Calculated properties

Pd7B3 (P63mc) by DFT-LDA -> electronic density of states near the Fermi level (within about 0.4 eV) 0.345 states/eV per atom
CaAu2Zn2Ga2 (R-3m), point defect Ag_Au, 25% Ag by r²SCAN -> electronic density of states near the Fermi level (within about 0.4 eV) 0.354 states/eV per atom
NdRu4Sb12 (Im-3), point defect Pd_Ru, 25% Pd by GGA-PBEsol -> electronic density of states near the Fermi level (within about 0.4 eV) 0.593 states/eV per atom, spin polarization P close to the Fermi level 59.73 %, total magnetization of the cell 3.826 μ_B, largest atomic spin magnetic moment 3.297 μ_B
pyrite IrO2, point defect P_O, 1 in 16 by GGA-PBEsol -> electronic density of states near the Fermi level (within about 0.4 eV) 0.579 states/eV per atom